First-principles data

crystal	space group	system	theory	remark	result
TiSTe	-	neutral Te-on-Ti antisite (Te(Ti)) in a sheet, under +3% of biaxial strain in its plane, 36-atom cell	HSE03	doubtful	valence band maximum below the vacuum level 4.9 eV
Nb2CoCuSn2	P3m1	(11-20) surface, 4.3 Å film	PBEsol	-	surface formation energy 1.5 J/m²